Calculated properties

formula; system; theory; remark; result
the reaction Al(N(CH3)2)2Cl* → Al(N(CH3)2)Cl* + N(CH3)2* on Al/Cu-terminated θ-CuAl2(101); -; rev-vdW-DF2; this method missed its lab check; "reaction barrier measured from the adsorbed reactant 0.64 eV; transition-state energy relative to the gas-phase reactant -1.83 eV"
reaction Ir(EtCp)(cod)* → Ir(cyclo[C(CHCH3)CHCHCHCH])(cod)* + H* on Ir(211); cod: 1,5-cyclooctadiene; optB88-vdW//rev-vdW-DF2; "this method puts whole depositions too far uphill; an adsorbate's ring lies on the surface, and has nearly left its metal"; reaction energy relative to isolated adsorbed species, without coadsorbate interactions -1.12 eV
baddeleyite (ZrO2); substitutional Au on the Zr site (Au_Zr), total magnetic moment 1 μB for q = -2 and 0 μB for q = -3, metastable configuration at q = -2; HISS; "it has rearranged away from the named sites; such values missed their lab check"; "vertical emission energy for radiative capture of an electron by the defect in charge state -2 0.70 eV; optical ionization energy (vertical) for electron detrapping from charge -3 4.34 eV"
oxygen interstitial near the interface between orthorhombic Hf0.5Zr0.5O2(100) and amorphous SiO2; 1.6 Å into the orthorhombic Hf0.5Zr0.5O2 from interface 2, bonded to 2 Hf + 1 O + 1 Zr at charge +2, bonded to 1 Hf + 2 Zr at charge -2; TASK; "one site in one model; a metastable level in HSE06; includes a wider rearrangement of the stack; the defect moves or rebonds away from this site; the same calculation in HSE06 missed its lab check"; "CTL (0/-1) relative to the o-Hf0.5Zr0.5O2 VBM 2.45 eV; CTL (-1/-2) relative to the o-Hf0.5Zr0.5O2 VBM 0.91 eV"